Calculations on As_O in wurtzite ZnO (charge 0, spin 1/2, about Cs symmetry, nucleus: Zn with 3 O at 1.96 to 1.98 Å and 1 As at 2.35 Å, 2.35 Å from the atom with the most spin) with r2SCAN on HSE06 geometries (remark: the isotropic part lacks core polarization) yield an isotropic hyperfine coupling constant of ⁶⁷Zn of 1.69 MHz and a ⁶⁷Zn dipolar hyperfine coupling T (A∥ = a_iso + 2T) of 4.72 MHz.
Calculations on the F_O–N_O pair in indium gallium zinc oxide (InGaZnO4) in P2/m (Ga and Zn ordered in rows, charge +1, spin 1/2, on the O site with 2 Ga and 2 Zn at a mean 2.03 Å and the O site with 3 In and 1 Zn at a mean 2.12 Å, about Cs symmetry, nucleus: Zn with 3 O at 1.94 to 2.15 Å, 1 N at 1.95 Å and 1 F at 2.20 Å, 1.95 Å from the atom with the most spin) with hybrid DFT (HSE06) (remark: the isotropic part lacks core polarization) yield an isotropic hyperfine coupling constant of ⁶⁷Zn of -27.8 MHz and a ⁶⁷Zn dipolar hyperfine coupling T (A∥ = a_iso + 2T) of -1.44 MHz.